{"compound": "Al3In2PdY3", "space_group": "P31m, no. 157", "method": "AM05", "average DOS within approximately ±0.4 eV of the Fermi level [states/eV per atom]": 0.349}
{"compound": "Mg3RhZn8", "space_group": "Cm, no. 8", "method": "HSE06 hybrid DFT", "average DOS within approximately ±0.4 eV of the Fermi level [states/eV per atom]": 0.186}
{"compound": "CN5Ta5V", "space_group": "P3m1, no. 156", "system": "neutral Va_Ta (site 4 of 5), periodic cell with 48 atoms", "method": "TASK", "average DOS within approximately ±0.4 eV of the Fermi level [states/eV per atom]": 0.219}
{"compound": "Ca3Pd2", "space_group": "P4/mbm, no. 127", "method": "GGA-PBEsol", "average DOS within approximately ±0.4 eV of the Fermi level [states/eV per atom]": 0.449}